Computed values

Calculations on the neutral point defect B_i in AlB2-type YB2 (under -1% of biaxial strain in the (0001) plane, 36-atom cell) with PBE yield an average DOS within approximately ±0.4 eV of the Fermi level of 0.312 states/eV per atom.